First-principles data

## W$_2$MoO$_9$ (space group Cmmm), +2.25% biaxial strain in the (001) plane
PBE results
longest Mo–neighbour distance in the first coordination sphere: 1.949 Å
ε$_{zz}$ (z normal to the (001) plane): -0.261 %